At the DFT (LDA) level, CaZnO2 (space group R-3m) (R3m order with 50% unlike pairs) (remark: doubtful: it includes the strain energy of another functional's geometry) shows an energy relative to the R-3m order with 25% unlike pairs of -13.05 meV/atom. At the HSE06@PBE level, ordered Mg₀.₇₅Zn₀.₂₅S (space group Cmmm, orthorhombic) shows a computed band gap of 2.28 eV. According to DFT-PBE, C15 ZrCo₂ has a density of 8.483 g/cm³, a mean distance to the nearest neighbour of 2.577 Å, a lattice constant a of 6.892 Å and a mean distance from the Co site to its 6 nearest neighbours of 2.437 Å. Experimentally, it has a density of 8.46 g/cm³ and a = 6.954 Å (MgCu2 type (C15), X-ray diffraction). According to BLYP, TiMo₂N₃ (space group P6₃/mmc, hexagonal) (remark: doubtful: it includes the strain energy of another functional's geometry) has an energy relative to the P-3m1 order of -2.326 meV/atom.